Compound, System, Functional, Remark, Ga 1s XPS binding energy shift (initial-state approximation) referenced to the mean of all Ga sites in the defect-free film [eV], Initial-state gallium 1s core-electron binding energy minus that of the same atom without the defect [eV]
amorphous 1:4:1 indium-gallium-zinc oxide, "Ga atom (bonded to 4 O; 3.09 Å from the defect) at interstitial H (charge -1; as H on metal; nearest metals Ga at 1.7 Å, Zn at 1.8 Å, Ga at 2.8 Å, Ga at 3.0 Å and Ga at 3.1 Å)", DFT (r2SCAN), "not checked against measurements; a learned potential made the glass; usually not the lowest form at this charge; without the cell's charged background, about 0.2 eV higher per unit of positive charge; with the core hole its sign may differ", 0.26, -0.02